{"compound": "Ba2PbTeO6", "space_group": "No. 12", "method": "DFT-r2SCAN", "V/N [Å³ per atom]": 16.2}
{"compound": "V5W4Ru", "space_group": "No. 123", "method": "DFT-r2SCAN", "ε_2^inter(0.5 eV)": 68, "ε_2^inter(0.75 eV)": 49, "ε_2^inter(1 eV)": 43, "ε_2^inter(1.25 eV)": 38, "ε_2^inter(1.5 eV)": 33, "ε_2^inter(2 eV)": 26}
{"compound": "Hf2Pd2Ga3", "space_group": "No. 12", "method": "DFT-r2SCAN", "calculated bandgap energy [eV]": 0.00}
{"compound": "Mg2Ga2Al3", "space_group": "No. 65", "method": "DFT-r2SCAN", "Ga-4s N(E_F) per eV per Ga atom": 0.079, "Ga-4p N(E_F) per eV per Ga atom": 0.33, "Al-3p N(E_F) per eV per Al atom": 0.29}
{"compound": "BaSrTaN3", "space_group": "No. 15", "method": "DFT-r2SCAN", "d_NN(Ta–N) [Å]": 1.93, "d_NN(Sr–N) [Å]": 2.52, "d_NN(Ba–N) [Å]": 2.92}
{"compound": "Sc4RhZnGa2", "space_group": "No. 166", "method": "DFT-r2SCAN", "DOS at the Fermi level [per eV per atom]": 0.49}
{"compound": "Tl2Mg2USe6", "space_group": "No. 12", "method": "r2SCAN+rVV10", "calculated bandgap energy [eV]": 0.85}
{"compound": "Na2LaInCl6", "space_group": "No. 146", "method": "r2SCAN+rVV10", "energy above the hull (EAH) [meV per atom]": 74, "cohesive energy per atom [eV per atom]": 3.84, "density [g/cm³]": 2.99}
{"compound": "Ca3Zn4Ga2", "space_group": "No. 12", "method": "DFT-r2SCAN", "minimum Zn–Zn interatomic distance [Å]": 2.52, "d_NN(Zn–Ga) [Å]": 2.58, "d_NN(Ca–Zn) [Å]": 3.08}
{"compound": "PuHI2", "space_group": "No. 160", "method": "r2SCAN+rVV10", "d_NN(Pu–H) [Å]": 2.35, "d_NN(Pu–I) [Å]": 3.18}
{"compound": "VNi5Ir6", "space_group": "No. 71", "method": "DFT-r2SCAN", "net μ_spin (SOC) [μB per formula unit]": 1.15}
{"compound": "NaLi2PbF8", "space_group": "No. 10", "method": "DFT-r2SCAN", "N_V (300 K) [per cm³]": 1.9e+20, "separation of the two highest valence bands in the VBM spin channel [eV]": 0.14, "energy offset to the valence-band maximum of the other spin channel [eV]": 0.36}